Simulation summary

| Crystal | Symmetry | Case | Method | Median energy of the optical transitions [eV] | Energy relative to the unstrained cell [meV/atom] | Uniaxial stress, positive in tension [GPa] |
|---|---|---|---|---|---|---|
| cubic Ga3AlAu4Zr4 | P-43m, #215 | +2% uniaxial strain along [001] | PBEsol | 2.377 | 2.600 | 2.086 |